Simulation summary

| Compound | Space group | System | Method | Remark | Result |
|---|---|---|---|---|---|
| CoMoMg | Pc | - | r2SCAN meta-GGA | - | largest site-resolved magnetic moment 1.94 μ_B; absolute value of the spin polarization at EF 30 % |
| Al3Si | Pmma | - | r2SCAN meta-GGA | - | volume 17.1 Å3/atom |
| CoMnSi2 | P21 | (001) surface plane | r2SCAN meta-GGA | - | surface energy 1.98 J m⁻² |
| MoCuTe2S6 | P-1 | - | r²SCAN+rVV10 | - | theoretical density 4.33 g/cm^3; decomposition energy (negative if stable) 59 meV atom⁻¹; energy of cohesion 3.66 eV per atom; DOS at EF 0.14 per eV per atom |
| ScSi2O6 | P-1 | - | r2SCAN meta-GGA | - | formation enthalpy -3.08 eV per atom |
| FeCdBiSrO6 | P21 | - | r²SCAN+U | - | magnetic moment per atom 0.00 μ_B/atom |
| TeO2F2 | P21/c | - | r²SCAN+rVV10 | - | B0 51 GPa |
| SnSc2Au2S4 | Cm | - | r²SCAN+rVV10 | - | formation enthalpy -1.29 eV per atom |
| Sn2CaAs2 | R-3m | (0001) surface plane | r²SCAN+rVV10 | - | surface energy 0.34 J m⁻² |
| Au2Si3Bi | Cmcm | - | r2SCAN meta-GGA | - | magnetic moment per atom 0.00 μ_B/atom |
| Al4RhLaSi2 | P4/mmm | - | r2SCAN meta-GGA | - | theoretical density 4.64 g/cm^3; decomposition energy (negative if stable) -48 meV atom⁻¹; energy of cohesion 4.82 eV per atom; DOS at EF 0.30 per eV per atom |
| InZn7Mn2MgLiK3P9 | Cm | - | r2SCAN meta-GGA | - | magnetic moment per atom 0.00 μ_B/atom |
| Bi12Rh3Fe | R-3 | - | r²SCAN+rVV10 | - | formation enthalpy -0.06 eV per atom |
| Be3As2 | I-42d | - | r²SCAN+rVV10 | - | formation enthalpy -0.17 eV per atom |
| Bi2Au2SrCs2 | I41/amd | (001) surface plane | r²SCAN+rVV10 | - | surface energy 0.34 J m⁻² |
| AlFe2Sb | P21 | - | r²SCAN+rVV10 | - | magnetic moment per atom 0.00 μ_B/atom |
| Cr3V3Ge2 | R3m | - | r2SCAN meta-GGA | - | formation enthalpy -0.19 eV per atom |
| GaLaSr2S5 | I4/mcm | - | r2SCAN meta-GGA | - | theoretical density 4.31 g/cm^3; decomposition energy (negative if stable) 107 meV atom⁻¹; energy of cohesion 4.75 eV per atom |
| Mo4MnCoNiB7N7SeS7Cl6 | P3 | - | r²SCAN+rVV10 | the magnetic order is undecided | largest site-resolved magnetic moment 4.48 μ_B; saturation magnetization 0.00 T; magnetic energy difference ΔE = E_other − EFM (lowest-energy other order) -3 meV per magnetic atom |
| Ni3In2Bi5 | P-3m1 | - | r²SCAN+rVV10 | - | formation enthalpy 0.02 eV per atom |
| WReO6 | Fm-3m | no spin | r²SCAN+U | - | B0 261 GPa |
| Fe3Cr5Ba | Amm2 | - | r2SCAN meta-GGA | - | theoretical density 5.64 g/cm^3; decomposition energy (negative if stable) 292 meV atom⁻¹; energy of cohesion 3.43 eV per atom; DOS at EF 0.60 per eV per atom |
| GaZnAsPo | P63mc | - | r2SCAN meta-GGA | - | B0 53 GPa |
| Sc10ZrO2N10 | C2/m | - | HSE06 hybrid DFT | - | calculated E_gap 1.34 eV |